First-principles data

[r2SCAN+D3(BJ)-ATM] Ag4ZrMg3 (P4/mmm): E_form = -0.13 eV/atom
[r²SCAN] AuMo2C (R3m): E_form = 0.01 eV/atom
[LDA] Pd2Ge (I4/mmm): E_form = -0.47 eV/atom
[rMS-RPBEl] Sn2AgNi2Pd (Cmmm): E_form = -0.16 eV/atom
[r2SCAN+rVV10] CdPb7Te8 (Pmmm) (remark: doubtful: it includes the strain energy of another functional's geometry): E_form = -0.47 eV/atom
[r2SCAN+D3(BJ)-ATM] ZnAgSrBa (R3m): E_form = -0.19 eV/atom
[HSE] Cu3Ti (Pm-3m) (remark: doubtful): E_form = 0.16 eV/atom
[PET-OMAD-S (machine-learned potential)] Ag2AsPN4 (I-4): E_form = 0.20 eV/atom